First-principles data

1. Ca3Ni2Ga3 in C2/m, (010) surface, 4.1 Å film: r2SCAN electron work function 2.43 eV
2. rhombohedral EuOF, (0001) slab, slab thickness = 12.8 Å: PBEsol electron work function 5.43 eV
3. TaSSe, arsenic substitutional on sulfur in a sheet, on 1 of 12 sublattice sites: r2SCAN (remark: doubtful) electron work function 5.77 eV
4. VRh in P4/mmm, (110) slab, slab thickness = 15.3 Å: r²SCAN+rVV10 electron work function 4.70 eV